First-principles data

Task: estimate the transition-state theory on optB88-vdW//r²SCAN+rVV10 result for the reaction [C2H5O]* + Hf(MeCp)2Me(OMe) → Me* + [C2H5O]Hf(MeCp)2(OMe) (Hf(MeCp)2Me(OMe) = methoxo(methyl)bis(methylcyclopentadienyl)hafnium) at a full inhibitor layer of ethanol (bound by EtOH → C2H5O* + ½ H2; 5.7 per nm²), less one molecule per cell, on Ru(0001) (clean surface) (1.57 nm² cell, gas at 10 Pa) (remark: not checked against measurements; an unconfirmed saddle; the separated products may be too high; with estimated vibrations).
Answer: log10(net TOF / s⁻¹) at 150 °C, without competing reactions -11.5, log10(net TOF / s⁻¹) at 250 °C, without competing reactions -10.2 and log10(net TOF / s⁻¹) at 350 °C, without competing reactions -9.2

Task: estimate the ωB97M-V/SMD//B3LYP-D4 result for the cleavage of the Si–Ge bond by aqueous HF$_2$⁻ in the SiH$_2$(GeH$_3$)-GeH$_3$ cluster model of SiGe (3 further explicit waters, etchant at 1 mol/L, associative path) (remark: this method missed its lab check).
Answer: electronic energy of the fourth transition state relative to the separated reactants (2 H transfers) 22.0 kJ/mol and ΔE$_{elec}$ of the product complex vs. separated reactants -105.8 kJ/mol

Q: What does ωB97X-D3(BJ) give for gaseous MoMe(CO)3⁺ (singlet, cation of: tricarbonyl(methyl)molybdenum)?
A: The vibrational zero-point energy is 1.654 eV.

Task: estimate the harmonic transition-state theory on rev-vdW-DF2 result for AlH(CH$_3$)$_2$I* + Cu* → Al(CH$_3$)$_2$I* + CuH* on Al-terminated θ-CuAl$_2$(001) (remark: this method missed its lab check on barriers; the surface itself rearranges; only an estimate, as no saddle converged).
Answer: log10 of the forward rate constant in site⁻¹ s⁻¹ at 200 °C and unit coverages 3.5, log10 of the forward rate constant in site⁻¹ s⁻¹ at 300 °C and unit coverages 4.9 and log10 of the forward rate constant in site⁻¹ s⁻¹ at 400 °C and unit coverages 5.8

Q: What does r²SCAN+rVV10 give for layered hexagonal (held flat) ZnO with Mg on 50% of the cation sites, with the dopants filling adjacent basal planes in turn (stress-free, Zn24Mg24O48 cell) (remark: the same calculation in HSE06 missed its lab check)?
A: The computed band-gap energy (counting any defect levels) is 2.5 eV.

Task: estimate the r²SCAN + harmonic transition-state theory result for O migration by the interstitial mechanism in Mo [Im-3m] (under 1 bar of O2, as if the solution stayed dilute and no compound formed) (remark: this method missed its lab check on diffusivities; in at least one functional the barrier is too small to resolve; rough, as the barrier is comparable to kT; beyond the dilute limit, so only a formal value).
Answer: log₁₀ of the permeability Φ (atoms m⁻¹ s⁻¹) at 100 °C 19.8 and log₁₀ of the permeability Φ (atoms m⁻¹ s⁻¹) at 400 °C 18.9

Task: estimate the r2SCAN result for a Zn interstitial defect (Zn$_{\mathrm{i}}$) in Si (silicon) (in its lowest form at each charge).
Answer: one third of the trace of the isotropic elastic dipole tensor, Tr(P)/3, in the 0 charge state (positive if the defect expands the lattice) 5.6 eV

Task: estimate the r²SCAN with semicore states result for an In atom (bonded to 6 O at 2.08 to 2.50 Å) in amorphous form of In$_2$O$_3$ (defect-free, quenched sample 1) (remark: such values missed their lab check, which had only other elements; a learned potential made the glass).
Answer: C_Q(¹¹⁵In) 207 MHz

Q: What does r²SCAN+rVV10 give for the reaction SiH2Cl2(g) → SiHCl2* + H* (dissociative adsorption) at the two atoms of one dimer (bare Si and bare Si) on clean Si-terminated Ge(001)-(2×1) (2.56 nm² cell) (remark: this method missed its lab check on barriers)?
A: The activation energy from the adsorbed state is 0.18 eV, the saddle-point energy relative to the separated reactants is -0.25 eV, the reverse barrier height E$_b$,rev is 2.15 eV and the overall energy barrier (largest rise from any state to a later one) is 0.18 eV.

Q: What does r2SCAN give for a Zn atom (neighbours O at 1.82, 1.84 and 2.01 Å; nearest metal Zn at 2.90 Å; 2.44 Å from the defect) at an O vacancy (charge +2; the missing O was bonded to 2 Ga and 2 Zn; nearest metals Zn at 2.1 Å, Ga at 2.3 Å, Ga at 2.4 Å, Zn at 2.4 Å and Ga at 2.9 Å) in low-density a-InGaZnO$_4$ model with ρ = 5.53 g·cm⁻³ (remark: not checked against measurements; a learned potential made the glass; without the cell's charged background, about 0.2 eV higher per unit of positive charge; with the core hole its sign may differ)?
A: The Zn 1s XPS binding energy shift (initial-state approximation) referenced to the mean of all Zn sites in the defect-free film is 0.91 eV and the ΔE$_B$(Zn 1s, initial state) with respect to the same site in the defect-free cell is 1.53 eV.

Task: estimate the ωB97M-V//ωB97X-D3(BJ) result for the SeO⁺ + O + 2e⁻ channel in electron ionization of gaseous SeO$_2$ (remark: not checked against measurements).
Answer: thermochemical threshold E$_{th}$(0 K) 13.96 eV

Task: estimate the r²SCAN+rVV10 result for the reaction MoCl5 → MoCl4* + Cl* at a full inhibitor layer of butylphosphonic acid (bound by BuPO3H2 → PC4H10O3* + ½ H2; 5.4 per nm²) on W(110) (clean surface) (1.48 nm² cell) (remark: an unconfirmed saddle).
Answer: transition-state Mo–Cl distance (reacting atoms) 3.39 angstrom and transition-state Cl–W distance (reacting atoms) 5.98 angstrom